First-principles data

r²SCAN+rVV10 run on H/Si₀.₅Ge₀.₅(100)-(2×1) (two H per dimer, one on each atom), reaction Si-H* + MoF6 → Si-F* + MoHF5, supercell area of 1.22 nm² (remark: one random arrangement of the alloy) finished: Si-F distance at the transition state (a bond that the reaction forms) = 2.14 Å, Mo-H distance at the transition state (a bond that the reaction forms) = 1.90 Å, Si-H distance at the transition state (a bond that the reaction breaks) = 1.57 Å, Mo-F distance at the transition state (a bond that the reaction breaks) = 2.01 Å, lower bound on the transition state's imaginary frequency = 163 cm-1, zero-point correction to the transition-state energy (relative to the separated reactants) = 0.03 eV